r²SCAN+rVV10 gives the band of the antisymmetric C-H stretch of CH3 bonded to N (the lower in wavenumber of 2 such; 7 modes per cell) at the reacting site after the step O-H* + Mo(NMe2)4 → O-Mo(NMe2)3* + HNMe2 on α-cristobalite SiO2(101) with 4.9 single silanols per nm² (1.6 nm² cell) (remark: such values missed their lab check in r2SCAN+rVV10; the product may have lower forms) a lowest harmonic normal-mode frequency within the band of 3000 cm⁻¹ and a highest harmonic frequency in the band of 3048 cm⁻¹.